Task: estimate the r2SCAN+rVV10, against HSE06's band edges result for interstitial H in AsPSe3 [P21/c].
Answer: donor ionisation energy (EC − ED) 0.86 eV, interstitial hydrogen acceptor energy EA − EV 1.29 eV and deepest defect energy level (above the VBM or below the CBM, whichever is closer) 0.86 eV

Q: What does r2SCAN+rVV10 give for YbPt2Pb intermetallic [Pmma, No. 51] (remark: the magnetic order is undecided)?
A: The largest atom-resolved magnetic moment is 0.34 μ_B, the saturation magnetization is 0.00 T, the magnitude of the spin polarisation of the Fermi-level density of states is 0.0 % and the energetic preference for ferromagnetism over the lowest-lying alternative ordering is -1 meV per magnetic atom.

Q: What does VASP (RPBE) give for Pt3Ga-coated rhenium (0001) at 250 °C under a strain of −1.5%?
A: The lowest swap energy with the first subsurface layer is 1.05 eV, the energy of CO adsorption is -0.948 eV, the stretching frequency ν(M–CO) at the on-top site is 438 cm-1 and the C–O stretching wavenumber of CO adsorbed at a top site is 2067 cm-1.

Task: estimate the PBE result for CsAu5Sn4 intermetallic [P-3m1, No. 164].
Answer: formation energy -0.18 eV per atom